Simulation summary

With PBEsol+DMFT at 600 K with J = 0.2 eV, paramagnetic, we obtain for K2MnO4 in Pnma (j: 0.2, double counting: following, bands: pbesol, kelvin: 600) a DMFT bandgap Eg in the PM phase of 0.0 eV, a largest screened local moment along one axis from paramagnetic DMFT of 0.67 Bohr magnetons and a largest instantaneous local magnetic moment along one axis from DMFT of 1.69 Bohr magnetons. Calculations on LiN2OScZr in Imm2 with r²SCAN+rVV10 yield a ΔEf of -2.30 eV/atom. With r²SCAN+U, we obtain for Mo2O5P in I4_1/amd a D_calc of 4.99 g/cm^3 and a signed distance to the hull of all other phases (positive above) of 172 meV per atom. Calculations on As3ScSrZr in P2_1/m with SCAN yield a ΔEf of -1.37 eV/atom.